Computed values

lead(II,IV) oxide (No. 55), biaxial ε$_{∥}$ = +1.5%, (100) plane / PET-OMat-S (machine-learned potential) / strain energy per atom: 2.920 meV per atom / direction-averaged in-plane stress σ$_{ip}$ (positive for tension): 1.680 GPa
Rb2GeF4Br2 (I4/mmm), +2.25% biaxial strain in the (100) plane, other dimensions held / r2SCAN+rVV10 / strain energy per atom: 3.257 meV per atom / direction-averaged in-plane stress σ$_{ip}$ (positive for tension): 0.895 GPa
Sn$_{3}$PtS$_{6}$Se$_{2}$ (No. 156), -1.2% axial strain in the [11$\bar{2}$0] direction / PET-OMat-S+D3(BJ) (machine-learned potential) / strain energy per atom: 1.156 meV per atom / σ$_{uniaxial}$ (tensile > 0): -1.416 GPa
MgZnSSe (No. 25), +2% (001) biaxial strain, out-of-plane dimension fixed / LAK / strain energy per atom: 7.724 meV per atom / direction-averaged in-plane stress σ$_{ip}$ (positive for tension): 2.567 GPa
LiSnAs (No. 166), biaxial ε$_{∥}$ = -3%, (10$\bar{1}$0) plane / LDA / strain energy per atom: 11.35 meV per atom / direction-averaged in-plane stress σ$_{ip}$ (positive for tension): -2.819 GPa
HgTl2PbCl4 (C2/m), -3% biaxial strain in the (100) plane / r2SCAN+SOC / strain energy per atom: 4.454 meV per atom / direction-averaged in-plane stress σ$_{ip}$ (positive for tension): -0.777 GPa
c-boron nitride, under uniaxial strain of +2% in the [001] direction, other dimensions fixed / r2SCAN+D3(BJ) / strain energy per atom: 5.970 meV per atom / σ$_{uniaxial}$ (tensile > 0): 16.26 GPa
Zn$_{2}$STe (No. 160), [0001], [1$\bar{1}$00] shear strain component = +5.4% / PET-OMat-S (machine-learned potential) / strain energy per atom: 4.999 meV per atom / σ$_{shear}$: 1.223 GPa
IrIn6 (P4/mmm), +3% biaxial strain in the (110) plane / PBEsol (remark: doubtful) / strain energy per atom: 6.037 meV per atom
Ba$_{2}$HfSe$_{4}$ (No. 139), biaxial ε$_{∥}$ = +1%, (001) plane / r2SCAN / strain energy per atom: 2.157 meV per atom / direction-averaged in-plane stress σ$_{ip}$ (positive for tension): 1.080 GPa
B$_{4}$P$_{3}$N (No. 44), biaxial ε$_{∥}$ = +1%, (010) plane / r2SCAN+rVV10 / strain energy per atom: 5.374 meV per atom / direction-averaged in-plane stress σ$_{ip}$ (positive for tension): 5.713 GPa
ScAlN$_{2}$ (No. 123), biaxial ε$_{∥}$ = +1.2%, (001) plane / PET-MAD-S 1.6+D3(BJ) (machine-learned potential) / strain energy per atom: 4.098 meV per atom / direction-averaged in-plane stress σ$_{ip}$ (positive for tension): 5.379 GPa
Mg2GeO4 (Fd-3m), -1.5% uniaxial strain along [001] / PET-OMAD-S (machine-learned potential) / strain energy per atom: 1.490 meV per atom / σ$_{uniaxial}$ (tensile > 0): -3.185 GPa
KGeO$_{6}$I (No. 149), +2.4% axial strain in the [1$\bar{1}$00] direction / optB88-vdW / strain energy per atom: 3.287 meV per atom / σ$_{uniaxial}$ (tensile > 0): 2.806 GPa
cubic indium nitride, +2% axial strain in the [110] direction / WC / strain energy per atom: 2.498 meV per atom / σ$_{uniaxial}$ (tensile > 0): 2.494 GPa
HfGeO4 (I41/a), -1.2% uniaxial strain along [100] / r2SCAN / strain energy per atom: 1.561 meV per atom / σ$_{uniaxial}$ (tensile > 0): -4.016 GPa
CaZn$_{3}$SeTe$_{3}$ (No. 160), biaxial ε$_{∥}$ = +0.8%, (0001) plane / MACE-MPA-0 (machine-learned potential) / strain energy per atom: 0.895 meV per atom / direction-averaged in-plane stress σ$_{ip}$ (positive for tension): 0.563 GPa
Be6S5O (P31m), -0.8% biaxial strain in the (0001) plane / mBEEF / strain energy per atom: 1.546 meV per atom / direction-averaged in-plane stress σ$_{ip}$ (positive for tension): -2.270 GPa
scheelite-type zirconium germanate, biaxial ε$_{∥}$ = +0.8%, (100) plane / PET-OMAD-S (machine-learned potential) / strain energy per atom: 1.479 meV per atom / direction-averaged in-plane stress σ$_{ip}$ (positive for tension): 2.799 GPa
RhCu$_{5}$ (No. 65), [100], [001] shear strain component = +3.6% / PET-MAD-S 1.6 (machine-learned potential) / strain energy per atom: 4.423 meV per atom / σ$_{shear}$: 3.377 GPa
YFI$_{2}$ (No. 194), biaxial ε$_{∥}$ = -3%, (11$\bar{2}$0) plane / r2SCAN+D3(BJ)-ATM / strain energy per atom: 9.368 meV per atom / direction-averaged in-plane stress σ$_{ip}$ (positive for tension): -1.905 GPa
CuAgHgSnS$_{4}$ (No. 82), biaxial ε$_{∥}$ = +2.25%, (001) plane / PET-MAD-S 1.6 (machine-learned potential) / strain energy per atom: 3.646 meV per atom / direction-averaged in-plane stress σ$_{ip}$ (positive for tension): 1.130 GPa
LaSe2 (Immm), +2.25% biaxial strain in the (010) plane, other dimensions held / vdW-DF3-opt2 / strain energy per atom: 8.847 meV per atom / direction-averaged in-plane stress σ$_{ip}$ (positive for tension): 2.140 GPa
CN (No. 58), biaxial ε$_{∥}$ = +1.6%, (010) plane / r2SCAN / strain energy per atom: 9.571 meV per atom / direction-averaged in-plane stress σ$_{ip}$ (positive for tension): 15.65 GPa